Simulation summary

Compound & Functional & Remark & Segregation energy from the same defect in bulk NiAl (negative if bound) [eV] \\
\hline
boundary diffusion of the substitutional-P/Ni-site-vacancy pair along the Σ3 (111) symmetric tilt boundary with [1-10] tilt axis in CsCl-type NiAl & PBEsol & not checked against measurements & -1.42 \\